crystal, symmetry, functional, lowest optical phonon at the zone centre (negative if imaginary) [cm⁻¹]
B2 Ba1 Ge1 O6, R-3, SevenNet-l3i5 (machine-learned potential), 101.3
Ti2FeCo9, P4/mmm, PET-OMat-S (machine-learned potential), 103.4
strontium platinum bromide (SrPtBr6), R-3, PET-OMat-S (machine-learned potential), 46.35
Hg3 Mg3 Se2 Te4, P3m1, DFT-r2SCAN, 15.72